{"formula": "luzonite AlGa3As4", "case": "Ni-on-Al substitution (NiAl), ordered phase of the alloy", "xc": "DD-RSH-CAM", "distance from the Ni atom to its nearest neighbour, As (charge 0) [Å]": 2.46, "displacement of the Ni atom from the lattice site (charge 0) [Å]": 0.08, "distance from the Ni atom to its nearest neighbour, As (charge -1) [Å]": 2.44, "displacement of the Ni atom from the lattice site (charge -1) [Å]": 0.11}
{"formula": "In-Ga-Zn oxide (amorphous, 2:1:3 metal atomic ratio)", "case": "O atom (bonded to 1 Ga and 3 Zn; 3.01 Å from the defect) at an O vacancy holding one H (charge +1; as H on metal; the missing O was bonded to 2 In, 1 Ga and 1 Zn; nearest metals Ga at 1.7 Å, In at 2.2 Å, In at 2.5 Å, Zn at 2.5 Å and Ga at 3.2 Å)", "xc": "DFT (r2SCAN)", "remark": "such values missed their lab check; a learned potential made the glass", "quadrupole coupling C_Q of ¹⁷O [MHz]": -3.43, "field-gradient asymmetry η": 0.35}
{"formula": "otherwise H-covered diamond(110)", "case": "reaction H(g) + Cl* → HCl(g) (abstraction by a radical) at a surface C atom, a neighbouring C bears H, 1.07 nm² cell", "xc": "rev-vdW-DF2//r2SCAN+rVV10", "remark": "r2SCAN+rVV10 missed its lab check on barriers; no saddle was found", "overall barrier (largest rise from any state to a later one, desorption included) [eV]": 0.20}
{"formula": "gas-phase dissociative ionization e⁻ + Se(tBu)2 → Se(tBu)⁺ + tBu + 2 e⁻", "xc": "ωB97M-V//ωB97X-D3(BJ)", "remark": "not checked against measurements", "thermochemical threshold energy at 0 K [eV]": 10.74}
{"formula": "transition state of the gas-phase ligand exchange WH2Cp2 + AlI3 → WHCp2I + AlHI2", "case": "on the singlet potential energy surface", "xc": "ωB97X-D3(BJ)", "Al-H distance (forming bond) [Å]": 1.59, "Al-H Mayer bond order (forming bond)": 0.69}
{"formula": "hydroxylated wurtzite ZnO(0001), with 5.6 bridging OH per nm²", "case": "surface Zn atom (bonded to 4 O; 1.3 Å below the adsorbate-free surface's top heavy atom; one of 3 alike) beside reacted AlMe3 (split into C2H6Al (on O) and CH3 (on Zn)), coverage 0.92 per nm²", "xc": "r2SCAN ΔSCF on r2SCAN+rVV10 geometries", "remark": "its lab check passed, but had no case like this; the slab has an unscreened polarization field; the slab's own field lowers the top's lines by roughly 0.2 eV against the substrate's; its calibration, in a metal, may not carry over; other products may be lower", "core-level Zn 2p3/2 binding energy (from the vacuum level of the adsorbate-free surface, calibrated to one measured line) [eV]": 1024.39}
{"formula": "antiferrodistortive STO", "case": "Co-on-Ti substitution (CoTi), spin-polarized, total moment 3 μB at charge state 0 and 4 μB at charge state -1, not the lowest-energy structure but a metastable one at charge state 0", "xc": "DFT (r2SCAN)", "remark": "the spin is unsure; a lower electronic state was found; depends on the cell's size; may include a distortion of the host itself", "mass-weighted displacement ΔQ between the charge states (0/-1) [amu^½ Å]": 2.55, "largest displacement of an atom between the charge states (0/-1) [Å]": 0.21}
{"formula": "amorphous In-Ga oxide (In:Ga = 1:2)", "case": "Ga atom (bonded to 4 O; 3.81 Å from the defect) at an O vacancy holding one H (charge -1; as H on metal; the missing O was bonded to 1 In and 3 Ga; nearest metals Ga at 1.4 Å, Ga at 2.0 Å, Ga at 2.3 Å, In at 3.1 Å and Ga at 3.3 Å)", "xc": "LAK on r2SCAN geometries", "remark": "such values missed their lab check; a learned potential made the glass; metals trap two of the electrons, and in HSE06 such forms are almost never as stable as charge +1", "quadrupole coupling C_Q of ⁷¹Ga [MHz]": 16.8}
{"formula": "AlN(0001) with its top Al layer fully capped by OH and H2O in a 3:1 ratio", "case": "surface O atom (bonded to 2 H and Al; donating an H bond to Cl, donating an H bond to O; level with the adsorbate-free surface's top heavy atom) beside intact adsorbed SiCl4, adsorbed at an areal density of 1.00/nm²", "xc": "r2SCAN ΔSCF on r2SCAN+rVV10 geometries", "remark": "its lab check passed, but had no case like this; the slab has an unscreened polarization field; the surface is metastable, as it has a lower form; partly dissociated, with a bond stretched by over 18%; the slab's own field lowers the top's lines by roughly 0.55 eV against the substrate's; a bond of the surface opens", "core-level O 1s binding energy (from the vacuum level of the adsorbate-free surface, calibrated to one measured line) [eV]": 537.90}
{"formula": "single W atom adsorbed on a pseudomorphic Zn bilayer on Cu(100)", "xc": "r2SCAN+rVV10", "remark": "not checked against measurements; a lower route may have been missed; a lower site may have been missed; the adatom is metastable, as it's lower once it enters or rearranges the surface; it may sink or react before it hops; the adatom is partly embedded, or the surface buckles under it; probably depends on the cell's size; functionals disagree on its spin; the added element's arrangement is assumed", "hopping diffusion barrier in the easiest direction [eV]": 0.567, "barrier for exchange with a surface atom [eV]": 0.013}
{"formula": "elementary step CCHCHCHC* → CHCHCHC* + C* on the Al/Cu-terminated (101) surface of θ-CuAl2", "xc": "optB88-vdW//rev-vdW-DF2", "remark": "the same calculation in rev-vdW-DF2 missed its lab check; the surface itself rearranges", "activation barrier from the adsorbed reactant [eV]": 1.20}
{"formula": "Ge4Se3S", "sg": "P-1", "case": "interstitial Mo, an ordered alloy", "xc": "hybrid DFT (HSE06)", "remark": "a lower state may be missing; less sure for a partly filled d or f shell; this method missed its lab check", "transition level above valence band (+3/+2) [eV]": 0.54, "transition level below conduction band (+3/+2) [eV]": 0.92, "transition level above valence band (+2/0) [eV]": 0.64, "transition level below conduction band (+2/0) [eV]": 0.82, "transition level above valence band (0/-2) [eV]": 1.12, "transition level below conduction band (0/-2) [eV]": 0.34}